tetragonal Sr$_2$Pd$_4$As$_3$Pb (P$\bar{4}$m2)
functional: SOGGA
atomic volume: 20.3 Å³/atom

monoclinic LiGeBiSe$_3$ (Cm)
functional: PET-MAD-S 1.6 (machine-learned potential)
atomic volume: 24.2 Å³/atom

orthorhombic RhFe$_3$ (Pmmn)
functional: r²SCAN
remark: doubtful: it relaxed to a cell whose proportions differ from the given one's by over 8%
atomic volume: 12.9 Å³/atom

HfNb3O6 (R-3)
functional: PET-OMat-S (machine-learned potential)
atomic volume: 14.4 Å³/atom

rhombohedral MoW$_6$Al (R$\bar{3}$m)
functional: PET-OMat-S (machine-learned potential)
atomic volume: 15.9 Å³/atom

tetragonal GeSi$_5$C$_6$ (P$\bar{4}$m2)
functional: GGA-PBEsol
atomic volume: 10.6 Å³/atom

monoclinic Mg$_2$SOCl$_2$ (C2)
functional: HSE06+D3
atomic volume: 19.0 Å³/atom

anti-La2O3-type magnesium nitride, -3% biaxial strain in the (11-20) plane
functional: TM
atomic volume: 11.0 Å³/atom

LaPtIn4Ga2 (P4/mmm), -3% biaxial strain in the (001) plane
functional: PET-OMat-S (machine-learned potential)
atomic volume: 23.1 Å³/atom

OsO2F4 (P61), +1.5% biaxial strain in the (0001) plane
functional: HSE06+D3(BJ)
atomic volume: 14.8 Å³/atom

orthorhombic zirconium pentatelluride (ZrTe$_5$) (Cmcm), -1% biaxial strain in the (001) plane
functional: SCAN+rVV10
atomic volume: 33.1 Å³/atom

tetragonal Y$_4$AlS$_3$ (I4/mmm)
functional: r2SCAN+SOC
atomic volume: 22.7 Å³/atom